Calculated properties

PBEsol gives tetragonal TaRuCo2 in P4/mmm, tetragonal a density of 13.25 g/cm³, a mean distance to the nearest neighbour of 2.604 Å, a lattice constant a of 3.696 Å, a lattice constant c of 3.668 Å and a mean distance from the Ru site to its 12 nearest neighbours of 2.607 Å.
PBEsol gives Ru2RhNi in Pmmm a density of 11.87 g/cm³, a mean distance to the nearest neighbour of 2.533 Å, a lattice constant a of 2.629 Å, a lattice constant b of 3.725 Å, a lattice constant c of 5.194 Å and a mean distance from the Rh site to its 14 nearest neighbours of 2.792 Å.
PBEsol gives trigonal AlAsO4 in P3_121, trigonal a density of 3.304 g/cm³, a mean distance to the nearest neighbour of 1.706 Å, a lattice constant a of 5.050 Å, a lattice constant c of 11.33 Å and a mean distance from the As site to its 4 nearest neighbours of 1.697 Å. Measurements on it find a density of 3.36 g/cm³ (trigonal, 293 K, X-ray density) and a = 5.06 Å.
PBE+D3(BJ) gives monoclinic VTi2S2Se4 in C2/m, monoclinic a density of 5.104 g/cm³, a mean distance to the nearest neighbour of 2.431 Å, a lattice constant a of 17.60 Å, a lattice constant b of 3.366 Å, a lattice constant c of 5.783 Å and a β of the conventional cell of 90.34 °.